Computed values

Q: What does r²SCAN give for Th2Ni2SnBi (space group P-4m2)?
A: The formation energy per atom is -0.65 eV per atom.